Computed values

With SCAN, we obtain for Pb3SSeTe (P3m1) a theoretical widest gap near the Fermi level of 0.734 eV and a theoretical gap between filled and empty levels of 0.734 eV.